anti-aligned ZrS₂-on-H-MoTe₂ bilayer in the AbA BaC registry, bottom-up stacking notation, uppercase anions, strained into a commensurate 1×1 cell; optB86b-vdW (remark: not checked against measurements; rough, as the gap is nearly or fully closed; sensitive to the choice of valence shells); interlayer gap Δz between the interfacial atomic planes: 3.224 Å
CH₃CH₂CH₂C_ads on nickel (111); rev-vdW-DF2; d_min(C–Ni), adsorbate C to surface Ni: 1.85 Å; r_max(C–C), adsorbate-internal bonds: 1.54 Å
removal of CF₂ from gaseous C₂F₅ to leave CF₃, parent molecule: pentafluoroethyl radical; CCSD(T)//ωB97X-D3(BJ) (remark: not checked against measurements); bond dissociation energy D_0: 2.37 eV
formation of MoCl₃ and SiH₃Cl from MoCl₄ and SiH₃ via gas-phase abstraction; PW6B95-D3(BJ)//ωB97X-D3(BJ) (remark: the same calculation in ωB97M-V missed its lab check on transition metals' reaction enthalpies); heat of reaction ΔH at 298 K: -115.6 kJ/mol
bare Ru(0001) surface, C atom (in C8H10O2Ru; bonded to 2 H, C and Ru; one of 2 alike) of the adsorbed product of the step Ru(dmbd)(CO)3 → Ru(dmbd)(CO)2* + CO* (dmbd = 2,3-dimethylbutadiene), surface coverage 0.99 nm⁻²; r2SCAN ΔSCF on r2SCAN+rVV10 geometries (remark: not checked against measurements; the product may have lower forms; a charge-transfer final state, so the main line may lie higher); core-level C 1s binding-energy shift (relative to C bonded to 2 H, C and Ru in gaseous Ru(dmbd)(CO)3, after adding the adsorbate-free surface's work function): -1.18 eV; final-state (screening) part of the C 1s shift (relative to C bonded to 2 H, C and Ru in gaseous Ru(dmbd)(CO)3, after adding the adsorbate-free surface's work function): -1.98 eV
a-InGaZnO₄ at a low density of 5.53 g/cm³, O atom (bonded to 3 In and 1 Ga; to 2 In and 2 Ga without the defect; 3.56 Å from the defect) at interstitial H (charge -1; as a hydroxyl; nearest metals In at 2.5 Å, In at 2.7 Å, Ga at 2.9 Å, In at 3.0 Å and Ga at 3.0 Å); HSE06 on r2SCAN geometries (remark: such values missed their lab check; a learned potential made the glass; it may ionize in a larger cell; metals trap two of the electrons, and in HSE06 such forms are almost never as stable as charge +1); oxygen-17 quadrupolar coupling C_Q: 3.76 MHz
silicon-I, (Nᵢ–As(Si)) defect complex, charge +1, spin 1/2, about C1 symmetry, nucleus: Si with 4 Si at 2.33 to 2.36 Å, 3.72 Å from the atom with the most spin, the lower in isotropic coupling's size of 2 such; PBEsol on HSE06 geometries (remark: this charge is never the stable one; the isotropic part lacks core polarization); ²⁹Si Fermi contact term: -16.5 MHz; anisotropic part b of the silicon-29 hyperfine interaction (where A∥ = a + 2b): -3.05 MHz
Hf₀.₅Zr₀.₅O₂/SiO₂ on a (001)-oriented silicon substrate, model's 5 O atoms bonded to three Hf in the amorphous Hf0.5Zr0.5O2 in a stack; PBEsol on HSE06 geometries (remark: atoms' shifts narrowly missed their lab check; one small model of the interface; includes this model's interface dipole); mean initial-state O 1s chemical shift referenced to the average binding energy in the interior of the amorphous SiO₂ on the upper channel surface: -0.14 eV; minimum O 1s core-electron binding energy (CEBE) shift in the initial-state picture, relative to the mean CEBE inside the amorphous SiO₂ atop the channel: -0.23 eV; initial-state shift of the oxygen 1s binding energy (highest value, relative to the mean inside the amorphous SiO₂ on the channel's upper face): 0.01 eV
EtSH adsorbed on α-cristobalite SiO2(101) with 4.9 single silanols per nm², not dissociated, surface concentration 0.61E14 cm-2; HSE06-D3//r2SCAN+rVV10 (remark: the same calculation in r2SCAN+rVV10 missed its lab check); adsorption energy (negative if bound): -0.67 eV
amorphous indium gallium zinc oxide with an atomic ratio of In:Ga:Zn = 1:3:2, O atom (bonded to 2 Ga and 1 Zn; 3.08 Å from the defect) at an O vacancy holding one H (charge -1; as H on metal; the missing O was bonded to 3 Ga; nearest metals Ga at 1.4 Å, In at 2.1 Å, Zn at 2.4 Å, Ga at 3.3 Å and Ga at 3.4 Å); r2SCAN (remark: not checked against measurements; a learned potential made the glass; metals trap two of the electrons, and in HSE06 such forms are almost never as stable as charge +1; without the cell's charged background, about 0.2 eV higher per unit of positive charge; with the core hole its sign may differ); initial-state O 1s core-level binding energy shift relative to the O average in the defect-free film: 0.03 eV; initial-state ΔBE(O 1s) vs. the same atom without the defect: 0.01 eV
Ir(111) with one fcc-bound O atom per four top-layer Ir atoms (2×2 periodicity), Si atom (in C6H15O3Si; bonded to 3 O, and to O of the surface) of reacted Si(OEt)4 (split into C6H15O3Si (on Ir and O) and C2H5O (on Ir)), surface coverage 0.98 nm⁻²; PBEsol ΔSCF on r2SCAN+rVV10 geometries (remark: its lab check passed, but had no case like this; other products may be lower); binding energy E_b of the silicon 2p3/2 level with respect to the Fermi energy after calibration to one experimental line: 101.26 eV
3C-SiC (F-43m), Zr on Si's site, neutral, 1e20 defects/cm³; r2SCAN + T-matrix and Boltzmann transport (remark: this method missed its lab check); average phonon-defect relaxation rate 1/τ at 2 THz, mass mismatch only: 0.40 ns⁻¹; average phonon-defect relaxation rate 1/τ at 3 THz, mass mismatch only: 2.8 ns⁻¹; average phonon-defect relaxation rate 1/τ at 4 THz, mass mismatch only: 15 ns⁻¹; average phonon-defect relaxation rate 1/τ at 6 THz, mass mismatch only: 290 ns⁻¹; average phonon-defect relaxation rate 1/τ at 8 THz, mass mismatch only: 100 ns⁻¹; average phonon-defect relaxation rate 1/τ at 12 THz, mass mismatch only: 55 ns⁻¹
gas-phase reaction BEt3 + HF → BEt2F + C2H6; transition-state theory on r2SCAN-D4//PBE0-D3(BJ) (remark: not checked against measurements; the barrier from the reactants' complex may be much higher); log10(k′/s⁻¹), with k′ the pseudo-first-order rate constant at 100 Pa co-reactant and 200 °C: -3.7; log10(k′/s⁻¹), with k′ the pseudo-first-order rate constant at 100 Pa co-reactant and 300 °C: -2.5; log10(k′/s⁻¹), with k′ the pseudo-first-order rate constant at 100 Pa co-reactant and 400 °C: -1.7
amorphous indium gallium zinc oxide with an atomic ratio of In:Ga:Zn = 1:1:2, O atom (bonded to 1 In, 1 Ga and 1 Zn at 1.82 to 2.17 Å), melt-quench model no. 1, without defects; r2SCAN with semicore states (remark: such values missed their lab check; a learned potential made the glass); oxygen-17 quadrupolar coupling C_Q: 5.43 MHz
the gas-phase addition MoO2Cl2 + NH3 → Mo(NH2O)(OH)Cl2; transition-state theory with Eckart tunneling on r2SCAN-D4//ωB97X-D3(BJ) (remark: not checked against measurements; spin-contaminated; part of the path wasn't followed, so the barrier may be higher; needs a change of spin, so may be far slower; may be far slower at low pressure); log10 k (k in cm³ molecule⁻¹ s⁻¹, 100 °C, singlet path, high-pressure limit): -61.3; log10 k (k in cm³ molecule⁻¹ s⁻¹, 200 °C, singlet path, high-pressure limit): -51.2; log10 k (k in cm³ molecule⁻¹ s⁻¹, 300 °C, singlet path, high-pressure limit): -44.6; log10 k (k in cm³ molecule⁻¹ s⁻¹, 400 °C, singlet path, high-pressure limit): -40.0
surface step Al(Me-amd)(CH₃)₂(ads) → Al(Me-amd)(CH₃)(ads) + CH₃(ads) on the Al/Ir termination of IrAl(110), Me-amd: N,N'-dimethylacetamidinate; rev-vdW-DF2 (remark: this method puts whole depositions too far uphill); ΔE of reaction with adsorbates at infinite separation: -0.41 eV
gaseous Sn(OH)4, name: tetrahydroxotin; ωB97M-V//ωB97X-D3(BJ) (remark: not checked against measurements); ionisation energy (vertical): 11.70 eV; AIE: 10.65 eV; vertical first electron affinity: 0.14 eV; AEA: 1.05 eV; anion vertical electron detachment energy (VEDE): 2.77 eV
reaction Pt(CH2)(CH3)(cod)* → Pt(CH3)(cod)* + CH2* on Si-terminated PtSi(011) (axes b < a < c), cod: 1,5-cyclooctadiene; rev-vdW-DF2 (remark: this method puts whole depositions too far uphill); ΔE of reaction with adsorbates at infinite separation: 0.23 eV
amorphous Ga₂O₃, O atom (bonded to 3 Ga at 1.81 to 2.02 Å), melt-quench model no. 1, without defects; r2SCAN (remark: such values missed their lab check; a learned potential made the glass); oxygen-17 quadrupolar coupling C_Q: 5.33 MHz; asymmetry parameter η of the electric field gradient tensor: 0.81
V_Ru on RuSi(210) (CsCl prototype, Si termination), non-reconstructed surface, lowest-γ termination; r2SCAN (remark: this method missed its lab check on pure metals' adatoms; this ideal face wouldn't be stable in equilibrium); migration energy along [001]: 0.95 eV
reaction 3 Mo(CO)6(g) + SiH3CH3(g) → Mo3Si(s) + 18 CO(g) + H2(g) + CH4(g); ωB97M-V with measured sublimation enthalpies and rev-vdW-DF2's formation energy of the solid (remark: this method missed its lab check); enthalpy of reaction at 298 K: 4.89 eV
hydrogen-passivated Si₀.₅Ge₀.₅(100)-2×1 surface with a single H bonded to every dimer atom, etch step (*Si)GeH3 + *Si-H → *Si + *Si + GeH4(g) (GeH4 leaving, with a neighbour's H; once the site has reacted with 2 H2), at the germanium atom originally bound to hydrogen at 1.53, 1.53 and 1.54 Å and to silicon at 2.39 Å, with the 2.39 Å bond being cleaved, 1.22 nm² slab model; transition-state theory on r2SCAN+rVV10 (remark: this method missed its lab check on barriers; one random arrangement of the alloy); log₁₀ k at 25 °C (barrier crossing, k in s⁻¹): -20.6; log₁₀ k at 250 °C (barrier crossing, k in s⁻¹): -5.8; log₁₀ k at 600 °C (barrier crossing, k in s⁻¹): 2.2
polar orthorhombic (Pca21) ZrO2 with Ca on 9.38% of the cation sites and compensating vacancies on 4.69% of the O sites, stress-free, one quasi-random Zr29Ca3O61 cell, single domain, axis 1 the long one and 3 along the polarization as counted from fluorite; LDA (remark: not checked against measurements; the polar phase is strongly distorted; uncertain, as one strain is very soft; functionals disagree widely); piezo coefficient d33: -2.8 pm/V
HfF₄ (100), reaction HfCl2* + F* + SiCl4(g) → HfCl3* + SiFCl3(g) at a top Hf atom (originally bonded to 6 F), 1.52 nm² surface cell; r2SCAN+rVV10 (remark: not checked against measurements; a state may be metastable); ΔE of ligand uptake: 0.06 eV